Computed values

We ran DFT-HSE06 on monoclinic rubidium cerium uranium selenide Rb₂CeU₂Se₆ (No. 12) and found that its calculated bandgap energy is 0.82 eV.

When orthorhombic sodium monophosphide (No. 19) is calculated with DFT-HSE06, the calculated bandgap energy is 1.55 eV.

We ran DFT-HSE06 on monoclinic Rb₂PtC₂O₆ (No. 12) and found that its calculated bandgap energy is 3.17 eV.

When monoclinic intermetallic Pt₂GaBi (No. 11) is calculated with DFT-HSE06, the calculated bandgap energy is 0.00 eV.